Computed values

Task: estimate the HSEsol result for Ru₂Ir₃Zn (P4/mmm).
Answer: density of electronic states g(E) within roughly 0.2 eV on either side of the Fermi level 0.515 states/eV per atom

Task: estimate the HISS result for the SrMgIn₃(100) surface (I-4m2) (d_slab = 9.3 Å).
Answer: calculated band-gap energy 0.0 eV

Task: estimate the r2SCAN result for Ti₅Ru₆Sb (Immm).
Answer: lattice parameter a 4.359 Å, b 6.169 Å and lattice constant c 13.11 Å

Task: estimate the HSE06 result for Na₂MoCl₅F (Cm).
Answer: highest spin moment of any atom 1.709 μ_B

Q: What does PBEsol give for the (100) surface of YNiZnSi2 (I-4m2) (7.8 Å film)?
A: The E_surf is 1.8 J m⁻².

Q: What does BLYP give for Ca_{Pt} in PtCoO₂ delafossite (25% Ca doping)?
A: The density of electronic states g(E) within roughly 0.4 eV on either side of the Fermi level is 0.174 states/eV per atom.

Q: What does r2SCAN give for a thin film exposing the (001) face of Ni₂Al₅ (thickness ≈ 10 Å, Ga substituted for the outermost Al)?
A: The work function is 4.6 eV.

Q: What does PBEsol give for a (10-10) film of La3CoAl3Si2 (about 12 Å thick (on the ordered crystal's own axes), with Sc for the outermost La)?
A: The density of electronic states g(E) within roughly 0.2 eV on either side of the Fermi level is 0.579 states/eV per atom.